Computed values

| Compound | Space group | System | Theory | Remark | Result |
|---|---|---|---|---|---|
| Br-transfer step from adsorbed SiBr(CH$_3$)$_2$ to the W(110) surface, SiBr(CH$_3$)$_2$* → Si(CH$_3$)$_2$* + Br* | - | - | harmonic transition-state theory on r2SCAN+rVV10//rev-vdW-DF2 | the same calculation in rev-vdW-DF2 missed its lab check on barriers | log₁₀ of the forward rate constant k$_f$ (s⁻¹) at 200 °C 11.9; log₁₀ of the forward rate constant k$_f$ (s⁻¹) at 300 °C 11.9; log₁₀ of the forward rate constant k$_f$ (s⁻¹) at 400 °C 11.9; log10 of the site-normalized backward rate constant in s⁻¹ at unit coverages, 300 °C -16.7 |
| ZrF$_4$ (β polymorph), (100) surface | - | ligand transfer F* + AlCl(CH3)2 → CH3* + AlFCl(CH3), which hands CH3 to a top Zr atom (originally bonded to 6 F; already with 1 CH3 in place of as many F), in-plane supercell area: 1.54 nm2 | HSE06-D3(BJ)//r2SCAN+rVV10 | not checked against measurements; the product has a lower form | reaction energy at infinite separation of both reactants and products 0.93 eV; desorption energy of the product molecule 1.55 eV |
| thermal ALD of TiSi2 on Si/Ti-terminated C54-TiSi2(131) (axes a < b < c) from Ti(N(CH3)2)2Cl2, then Si3H8 | - | doses: 10 Pa for 2 s then 100 Pa for 10 s, with 5 s purges | a mean-field microkinetic model on optB88-vdW//rev-vdW-DF2 (worse than guessing on published processes) | this model missed its lab check; growth from the precursor alone may be false; the model has no sink for the precursor's carbon, so any that stays limits growth; saturation is unsure, as dense layers rebuild the surface; no growth of TiSi2, with solid C favoured; that may be false, as this functional puts deposition too far uphill | net growth per cycle of silicon at a deposition temperature of 200 °C 0.00 atoms/nm²; net growth per cycle of titanium at a deposition temperature of 200 °C 0.00 atoms/nm²; net growth per cycle of silicon at a deposition temperature of 300 °C 0.024 atoms/nm²; net growth per cycle of titanium at a deposition temperature of 300 °C 0.012 atoms/nm² |
| a single Al adatom at a close-packed step of Rh(100) | - | - | transition-state theory on r2SCAN+rVV10 with PBEsol's prefactor | this method missed its lab check on barriers; the program warned about an electronic state; the slab's magnetism may be an artefact; the prefactor is assumed, and may be tenfold off | k$_{ex}$,down per path (T = 25 °C) 6.8e-06 s⁻¹; k$_{ex}$,down per path (T = 100 °C) 0.029 s⁻¹; k$_{ex}$,down per path (T = 250 °C) 390 s⁻¹; k$_{ex}$,down per path (T = 400 °C) 77000 s⁻¹ |
| GaN | - | nearest-neighbor $\mathrm{Si_{Ga}}$–$\mathrm{Cd_{Ga}}$ pair, charge +1, spin 1/2, about C1 symmetry, nucleus: N with 3 Ga at 1.90 to 1.93 Å and 1 Cd at 2.13 Å, 3.53 Å from the atom with the most spin | HSE06 | - | PAW-sphere p spin population of the atom 0.053 electrons |
| reaction Ru(tmm)(CO)3* + O* → Ru(CO)3* + CH2C(CH2)CH2O* on Ru(0001) | - | tmm: trimethylenemethane | harmonic transition-state theory on optB88-vdW//rev-vdW-DF2 | the same calculation in rev-vdW-DF2 missed its lab check on barriers; a ligand is bound by another atom than usual; DFT didn't follow the whole path | log10 of the site-normalized backward rate constant in s⁻¹ at unit coverages, 300 °C -0.9 |
| amorphous phase of Si$_4$O$_5$N$_2$ | - | reaction Si-N + HBr → Si-Br + H-N of one molecule with one Si-N bond, single representative site, d(Si–N) = 1.73 Å, attacked Si coordination: 3 O + 1 N, leaving N coordination: 3 Si, ∠Si–N–Si = 111° and 117° to the breaking bond | r2SCAN+rVV10 | a learned potential made the glass; the highest of 2 saddles; the attacked bond doesn't fully break | ZPE correction to the barrier measured from the separated reactants (free gas and empty glass) 0.00 eV |
| amorphous phase of ZrSiO$_4$ | - | one Kr atom, diffusion bottleneck in a single cell, its center 1.65 Å from the closest atom of the guest-free glass, closest contact d(Kr–O) = 2.58 Å | transition-state theory on r2SCAN+rVV10 | not checked against measurements; a learned potential made the glass; bonds of the glass change; what the saddle joins is unconfirmed; uncertain by an order of magnitude or more; a real film may be far more permeable | log10 permeability coefficient (mol m⁻¹ s⁻¹ Pa⁻¹) for that cell at 25 °C, dilute gas -77.0; log10 permeability coefficient (mol m⁻¹ s⁻¹ Pa⁻¹) for that cell at 200 °C, dilute gas -53.9; log10 permeability coefficient (mol m⁻¹ s⁻¹ Pa⁻¹) for that cell at 400 °C, dilute gas -42.2; log10 permeability coefficient (mol m⁻¹ s⁻¹ Pa⁻¹) for that cell at 900 °C, dilute gas -30.3 |
| 4H-CSi | P6$_3$mc, No. 186 | nearest-neighbor $\mathrm{v_{Si}}$–$\mathrm{C_{Si}}$ pair, h and k Si sites, moment 2 μB for q = 0 and 3 μB for q = -1, metastable structure for q = 0 | HISS | may be a broken-symmetry spin state; the spin is unsure | generalised configuration coordinate offset ΔQ between the 0 and -1 charge states 0.68 amu^½ Å; ΔR$_{max}$ between charge states 0 and -1 0.08 Å |
| interstitial O near the a-HfO$_2$/a-InGaZn$_4$O$_7$ interface | - | 1.0 Å inside a-InGaZn$_4$O$_7$ from interface 2, coordinated by 2 O (q = +2) or by 2 Hf and 1 Zn (q = -2) | r2SCAN | one site in one model; the defect moves or rebonds away from this site; the same calculation in HSE06 missed its lab check | effective Hubbard correlation energy U of the defect at charge +1 -0.59 eV |
| vapor-phase conversion of GeH$_4$ and Al(C$_2$H$_5$)$_3$ into GeH$_3$CH$_2$CH$_3$ and AlH(C$_2$H$_5$)$_2$ by exchange of ligands | - | - | transition-state theory with Eckart tunneling on ωB97M-V//ωB97X-D3(BJ) | not checked against measurements | log10 rate constant (cm3 molecule-1 s-1, 100 °C, high-P limit) -29.9; log10 rate constant (cm3 molecule-1 s-1, 200 °C, high-P limit) -26.6; log10 rate constant (cm3 molecule-1 s-1, 300 °C, high-P limit) -24.4; log10 rate constant (cm3 molecule-1 s-1, 400 °C, high-P limit) -22.8 |
| monoclinic HfO$_2$ | P2$_1$/c, No. 14 | nearest-neighbor $\mathrm{Y_{Hf}}$–$\mathrm{Sc_{Hf}}$ pair, charge -1, spin 1/2, about C1 symmetry, nucleus: O with 3 Hf at 2.04 to 2.18 Å, 2.7 Å from the atom with the most spin | HSE06 | this charge is never the stable one | isotropic hyperfine parameter a for ¹⁷O -10.3 MHz; anisotropic ¹⁷O hyperfine coupling constant b (A∥ = a + 2b) -8.95 MHz; spin density integrated over the atom's Voronoi cell 0.050 electrons; integrated s spin density inside the atomic PAW sphere 0.002 electrons; PAW-sphere p spin population of the atom 0.046 electrons |
| NH/TiN(111) (1 ML, bulk-continuation N sites) | - | O atom (bonded to C) of intact adsorbed CO, surface coverage 1.08 nm⁻² | r2SCAN ΔSCF on r2SCAN+rVV10 geometries | not checked against measurements; an idealized termination; a bond of the surface opens; the hole is probably overscreened in this small cell | ΔBE(O 1s) vs. O bonded to C in CO(g) (adsorbate-free surface work function Φ added) -6.39 eV; O 1s BE shift due to final-state effects, referenced to O bound to C in CO vapor (WF of the adsorbate-free surface added to the BE) -4.31 eV |
| MgO | - | $\mathrm{Cr_{Mg}}$ defect, charge 0, spin 2, about D4h symmetry, nucleus: O with 5 Mg at 2.05 to 2.11 Å and 1 Cr at 2.17 Å, 2.17 Å from the atom with the most spin, mean of 4 alike | r2SCAN on HSE06 geometries | in a test radical the isotropic part was over 25% off the all-electron value | isotropic hyperfine parameter a for ¹⁷O -11.0 MHz; anisotropic ¹⁷O hyperfine coupling constant b (A∥ = a + 2b) -0.59 MHz |
| bare Ir(111) surface | - | ordered monolayer of the carboxylic acid C5H10O2 (R-COOH → RCOO* + ½ H2, R = butyl), Γ = 3.93 molecules nm⁻², 1/cell | rev-vdW-DF2 | this kind of calculation missed its lab check | monolayer thickness d between the uppermost atoms of the uncoated substrate and of the molecules, neglecting H 6.3 Å |
| aqueous conversion of [Ce(C6H4O2)2(H2O)4]⁻ (distorted dodecahedral, doublet, ligand bound by 4 phenolic O) to [Ce(C6H4O2)2(H2O)3]⁻ (capped trigonal prismatic, doublet, ligand bound by 4 phenolic O) | - | balanced by liquid water; ligand, in any protonation state: catecholate | ωB97M-V/SMD//B3LYP-D4 with no outer waters | not checked against measurements | change in standard Gibbs free energy at 25 °C -6.2 kJ mol⁻¹ |